Simulation summary

(010) Ga₃InN₂Sb₂ surface [Cm, No. 8], 9.5 Å thick layer
functional: PBEsol
electron affinity (EA): 4.29 eV

Pt₂Sc₃Zn₉ [C2/m, No. 12], neutral Pt monovacancy, 28 atoms per supercell
functional: HSE06
N(E) within ~0.4 eV of EF: 0.422 states/eV per atom